DFT results

- monoclinic Al6NbTi (C2/m, monoclinic), In_Al (next to 8 Al, 1 Nb and 3 Ti), sublattice concentration 1/18: PBE density of states N(E) averaged over approximately EF ± 0.4 eV 0.321 states/eV per atom
- beta-CaB₂H₈ (P4₂/m), zinc on the boron site, 12.5% Zn substitution: PBEsol mean distance between the dopant and its 4 nearest neighbours 1.592 Å, relative change in volume per atom 6.008 %